Computed values

| Crystal | Space group | System | Functional | Remark | Result |
|---|---|---|---|---|---|
| CaAg2SiSe4 | I222 | Sr on Ag's site, in the growth that favours it most | r2SCAN+rVV10 with HSE06 band edges | further charges may be stable | defect formation energy at mid-gap 1.15 eV |
| K4GeSe4 | P-43n, No. 218 | V(Ge) defect, 6c site at fractional coordinates (0.25, 0.5, 0), growth optimized for forming this defect | r2SCAN+rVV10 with HSE06 band edges | further charges may be stable | formation energy at the VBM for charge state +2 -0.21 eV; formation energy at the VBM for charge state +1 0.27 eV; formation energy at the VBM for charge state 0 1.57 eV; formation energy at the VBM for charge state -1 3.74 eV; formation energy at the VBM for charge state -2 5.83 eV; formation energy at the VBM for charge state -3 9.07 eV |
| SnTi2Sc | Cmcm, No. 63 | (110)-oriented surface, top layer Sc, then Ti | r²SCAN | - | E_vac − EF 3.60 eV |
| PrB3O6 | C2/c | (10-1) surface, ending in 2 O over B | r²SCAN | 4f levels left out | filled surface-state level above Ev 0.34 eV; energy separation of unfilled surface states below the conduction-band bottom 0.55 eV; average surface stress (fxx + fyy)/2 (positive in tension) 1.8 N/m |